HfO$_2$ (hafnium oxide) (Pca2$_1$), pair made of La incorporated on the Hf sublattice and Mg incorporated on the Hf sublattice by PBE0 (remark: the host may rearrange around La_Hf–Mg_Hf(+1); the host may rearrange around Mg_Hf(+1)) → E$_{bind}$ (positive = bound) for La$_{\mathrm{Hf}}$ (q = 0) + Mg$_{\mathrm{Hf}}$ (q = +1) -> (La$_{\mathrm{Hf}}$–Mg$_{\mathrm{Hf}}$) (q = +1) 1.07 eV
monoclinic zirconia, pair made of Sr incorporated on the Zr sublattice and Sr incorporated on the Zr sublattice by HSE06 → E$_{bind}$ (positive = bound) for Sr$_{\mathrm{Zr}}$ (q = -2) + Sr$_{\mathrm{Zr}}$ (q = -2) -> (Sr$_{\mathrm{Zr}}$–Sr$_{\mathrm{Zr}}$) (q = -4) -0.54 eV